With r2SCAN+rVV10, we obtain for monoclinic Li3Ti5Co3Ni2Ge5 (space group C2) a shear modulus G of 99 GPa and a Young's modulus (Y) of 246 GPa.

With r2SCAN+D4, we obtain for monoclinic SbTeI (space group C2/m) a shear modulus G of 9 GPa and a Young's modulus (Y) of 23 GPa.

With DFT-r2SCAN, we obtain for hexagonal ScTi2B4C (space group P6_3/mmc) a shear modulus G of 227 GPa and a Young's modulus (Y) of 512 GPa.

With DFT-r2SCAN, we obtain for ZnBe3Se4 (space group I-42m) a shear modulus G of 48 GPa and a Young's modulus (Y) of 119 GPa.

With DFT-r2SCAN, we obtain for rhombohedral CaC6 (space group R-3m) a shear modulus G of 113 GPa and a Young's modulus (Y) of 276 GPa.

With r2SCAN+rVV10, we obtain for triclinic ordered K2Te1.5S1.5 (space group P1) a shear modulus G of 11 GPa and a Young's modulus (Y) of 29 GPa.

Calculations on trigonal CuNb2BSe2 (space group P3m1) with DFT-r2SCAN yield a shear modulus G of 69 GPa and a Young's modulus (Y) of 177 GPa.

With DFT-r2SCAN, we obtain for InP4N6 (space group C2/m) a shear modulus G of 35 GPa and a Young's modulus (Y) of 91 GPa.